α-cristobalite SiO2(101) surface with 4.9 single silanol groups per nm², band of the Si-O stretch of OH bonded to Hf and Si (one mode per cell) at the reacting site after the step O-HfCl2(OH)* + H2O → O-HfCl(OH)2* + HCl (earlier: HfCl4 binds at O-H and loses Cl as HCl, then H2O replaces the grafted group's Cl with OH, releasing HCl), cell area 1.6 nm² | rev-vdW-DF2 (remark: such values missed their lab check in r2SCAN+rVV10; the product may have lower forms) | harmonic wavenumber: 811 cm-1